Q: What does DFT-r2SCAN give for a Zn atom (bonded to 4 O; 3.41 Å from the defect) at an O vacancy (charge +2; the missing O was bonded to 2 In and 2 Zn; nearest metals Zn at 2.0 Å, In at 2.4 Å, Zn at 2.6 Å, In at 2.9 Å and Zn at 3.3 Å) in amorphous In-Zn-O with In:Zn = 1:5 (remark: not checked against measurements; a learned potential made the glass; without the cell's charged background, about 0.2 eV higher per unit of positive charge; with the core hole its sign may differ)?
A: The initial-state Zn 1s binding-energy shift (relative to its element's mean in the defect-free film) is -0.01 eV and the initial-state Zn 1s binding-energy shift (relative to the same atom without the defect) is 0.10 eV.

Q: What does PBEsol on r2SCAN geometries give for tantalum replacing aluminum (TaAl) in platinum dialuminide (Fm-3m) (element-rich limits at μ<sub>i</sub> = μ<sub>i</sub>(pure element) or where a vacancy formation energy reaches zero, other compounds neglected) (remark: not checked against measurements)?
A: The solution energy (Pt-rich, Ta from bulk Ta) is 0.18 eV and the solution energy (Al-rich, Ta from bulk Ta) is 1.48 eV.

Q: What does DFT-PBEsol give for ruthenium (P6<sub>3</sub>/mmc) (fully relaxed (0001)[2-1-10] shear deformation) (remark: past the first instability in r2SCAN)?
A: The true shear stress (at 10.5% shear strain) is 18.0 GPa, the true shear stress (at 14% shear strain) is 20.2 GPa, the true shear stress (at 15.9% shear strain) is 20.5 GPa, the true shear stress (at 17.5% shear strain) is 20.3 GPa, the true shear stress (at 18.4% shear strain) is 20.0 GPa and the true shear stress (at 19.2% shear strain) is 19.4 GPa.

Q: What does HSE06 on r2SCAN geometries give for the O atom (of those within 4 Å) whose 1s level changes most at an O vacancy (charge 0) in amorphous indium gallium zinc oxide with an atomic ratio of In:Ga:Zn = 1:3:6 (remark: such values missed their lab check; a learned potential made the glass; some sites may ionize in a larger cell; some sites include a lasting rearrangement of the glass)?
A: The size of the quadrupole coupling C_Q of ¹⁷O (mean over 33 sites) is 3.56 MHz, the size of the quadrupole coupling C_Q of ¹⁷O (lowest of 33 sites) is 1.54 MHz, the size of the quadrupole coupling C_Q of ¹⁷O (highest of 33 sites) is 5.97 MHz, the scatter (1σ) of the size of the quadrupole coupling C_Q of ¹⁷O (over 33 sites) is 1.41 MHz and the size of the quadrupole coupling C_Q of ¹⁷O (mean over the 3 sites where it's bonded to 1 Ga and 2 Zn) is 4.94 MHz.

Task: estimate the PBEsol on r2SCAN geometries result for nickel replacing scandium (NiSc) in ScAl (Pm-3m) (remark: not checked against measurements; may not be converged with the cell's size).
Answer: solution energy (against bulk Ni and bulk Sc) 0.36 eV

Q: What does harmonic transition-state theory on rev-vdW-DF2 give for the reaction MoF5* → MoF4* + F* on Mo(110) precovered with 10.7 Si per nm² (1.12 nm² cell) (remark: this method missed its lab check on clean surfaces' barriers; a ligand has nearly left the adsorbed molecule; may be too fast, as any rise to the separated fragments isn't counted)?
A: The log10 of the forward rate constant in s⁻¹ (200 °C) is 12.0, the log10 of the forward rate constant in s⁻¹ (300 °C) is 12.1 and the log10 of the forward rate constant in s⁻¹ (400 °C) is 12.1.

Task: estimate the DFT-PBEsol result for the band of the N-C stretch of CH2 bonded to C and N (mixed with the N-C stretch of CH3 bonded to N; one mode per cell) at the reacting site before the step O-H* + (O)2Hf(NEtMe)2* → (O)3Hf(NEtMe)* + HNEtMe (earlier: Hf(NEtMe)4 binds at O-H and loses NEtMe as HNEtMe, then the grafted group loses NEtMe as HNEtMe to another O-H) on amorphous SiO2 with 4.1 OH per nm² (1.5 nm² cell) (remark: not checked against measurements; one small patch, and a learned potential made the glass).
Answer: infrared intensity (per cell, field normal to the surface) 0.5 km/mol

Task: estimate the r2SCAN with semicore states result for an O atom (bonded to 2 In and 1 Ga at 1.82 to 2.20 Å) in amorphous In-Ga oxide (In:Ga = 1:2) (defect-free, quenched sample 7) (remark: such values missed their lab check; a learned potential made the glass).
Answer: quadrupole coupling C_Q of ¹⁷O 5.60 MHz